Task: estimate the hybrid DFT (HSE06) result for the (001) surface of TiWO3 [C2/m] (13.3 Å film) (remark: doubtful: it includes the strain energy of another functional's geometry).
Answer: surface formation energy 0.89 J m⁻²

Task: estimate the PET-MAD-S 1.6 (machine-learned potential) result for the SrMgAgZn(11-20) surface [R3m] (film 9.3 angstroms in thickness).
Answer: surface formation energy 0.74 J m⁻²

Q: What does DFT (r2SCAN) give for the Ta6W5Al(001) surface [Immm] (film 6.8 angstroms in thickness)?
A: The surface formation energy is 3.22 J m⁻².

Q: What does PET-MAD-S 1.6 (machine-learned potential) give for the (001) surface of Au2GeSb [Pmmn] (14.8 Å film)?
A: The surface formation energy is 0.42 J m⁻².

Q: What does DFT (r2SCAN) give for the (100) surface of Hf2PdSi2 [C2/m] (17.9 Å film)?
A: The surface formation energy is 2.15 J m⁻².

Q: What does hybrid DFT (HSE06) give for the CoAu5In4(010) surface [Cm] (film 6.6 angstroms in thickness) (remark: doubtful: it includes the strain energy of another functional's geometry)?
A: The surface formation energy is 0.42 J m⁻².

Task: estimate the r2SCAN+rVV10 result for the Hf2Ni3CuAl2(11-20) surface [P3m1] (film 4.1 angstroms in thickness).
Answer: surface formation energy 2.38 J m⁻²

Task: estimate the optPBE-vdW result for the RhPtGe2(010) surface [Pmn2_1] (film 16.6 angstroms in thickness) (remark: doubtful: it includes the strain energy of another functional's geometry).
Answer: surface formation energy 1.85 J m⁻²

Task: estimate the DFT (r2SCAN) result for the CaSn2Te3(11-20) surface [P-3m1] (film 4.5 angstroms in thickness).
Answer: surface formation energy 0.23 J m⁻²

Task: estimate the DFT (PBEsol) result for the Ti2In(11-20) surface [P6_3/mmc] (film 9.4 angstroms in thickness).
Answer: surface formation energy 1.67 J m⁻²

Task: estimate the DFT (PBEsol) result for the ThCuPO(100) surface [P4/nmm] (film 3.9 angstroms in thickness).
Answer: surface formation energy 1.41 J m⁻²

Q: What does DFT (r2SCAN) give for the Ti5IrGa2(100) surface [I4/mmm] (film 9.0 angstroms in thickness)?
A: The surface formation energy is 1.92 J m⁻².

Task: estimate the r2SCAN+rVV10 result for the AgCuAl4(11-20) surface [P3m1] (film 5.7 angstroms in thickness) (remark: doubtful: the cells may differ in a second way, such as a distortion that only some of them made, so their differences needn't come from the stated change).
Answer: surface formation energy 1.19 J m⁻²

Q: What does HISS give for the Pt5Cu2Ga(100) surface [Pbam] (film 8.1 angstroms in thickness) (remark: doubtful: it includes the strain energy of another functional's geometry)?
A: The surface formation energy is 2.05 J m⁻².

Task: estimate the MACE-MPA-0 (machine-learned potential) result for the (001) surface of WRu2 [I41/amd] (5.9 Å film).
Answer: surface formation energy 3.05 J m⁻²

Task: estimate the DFT (PBEsol) result for the titanium orthosilicate(001) surface [P-42_1m] (film 11.4 angstroms in thickness).
Answer: surface formation energy 2.19 J m⁻²